Simulation summary

formula; space group; functional; resistivity times mean free path along worst axis [×10⁻¹⁶ Ω m²]; spin polarisation of current [%]
orthorhombic La₅Sb₂Si₂; Cmce, No. 64; r²SCAN+rVV10; 61.8; 41